DFT results

We ran LAK on GaInNNi6 (space group No. 216) (remark: doubtful: it includes the strain energy of another functional's geometry) and found that its excess enthalpy over a mechanical mixture of Fm-3m Ni6In2N and Fm-3m Ni6Ga2N is 17.88 meV atom⁻¹.